Simulation summary

* monoclinic CuMgCoO3 (space group P21/c): r²SCAN+U (remark: the magnetic order is undecided) magnetic moment 0.33 μB/atom
* orthorhombic Sr3Co2Ni4P6 (space group Immm): r2SCAN meta-GGA bulk modulus 84 GPa
* orthorhombic Rh2OS2 (space group Ibca): r²SCAN+rVV10 magnetic moment 0.00 μB/atom
* rhombohedral scandia (space group R-3c), spin-paired calculation: r²SCAN+U theoretical band gap 4.75 eV [measured: Sc2O3 (Ia-3): band gap = 6.0 eV (approximate)]
* orthorhombic LaAu3S3 (space group Fddd): r²SCAN+rVV10 volume 24.3 Å³/atom
* SrTiInSi2 (space group Cmc21): r2SCAN meta-GGA volume 23.3 Å³/atom
* Ti2Mn3Al (space group C2/m), (11-1) surface: r2SCAN meta-GGA surface energy 1.98 J/m2
* rhombohedral NaZnBi6 (space group R-3): r2SCAN meta-GGA theoretical band gap 0.00 eV
* cubic hafnium dodecaboride (space group Fm-3m): G₀W₀@HSE06 with spin-orbit coupling inversion energy by G0W0 (negative if inverted) -0.53 eV, margin of the class by G0W0 0.53 eV, lasting inversion energy by G0W0 -0.53 eV
* rhombohedral MgHf2Ta2N6H2 (space group R-3m): r2SCAN meta-GGA volume 10.3 Å³/atom
* rhombohedral MgIn2Sb2 (space group R-3m), start: HSE06: G₀W₀@HSE06 with spin-orbit coupling margin of the class by G0W0 0.25 eV, inversion energy by G0W0 (negative if inverted) 0.25 eV, lasting inversion energy by G0W0 0.25 eV
* monoclinic Ni3Ga2Ge (space group C2/m): r2SCAN meta-GGA formation energy -0.34 eV/atom